Calculated properties

low-density non-crystalline InGaZnO4 (mass density 5.24 g/cm³), O atom (bonded to 2 In and 2 Zn at 1.90 to 2.17 Å), undefected host, quenched structure no. 6
functional: r²SCAN with semicore states
remark: such values missed their lab check; a learned potential made the glass
¹⁷O quadrupole coupling constant (C_Q): 2.03 MHz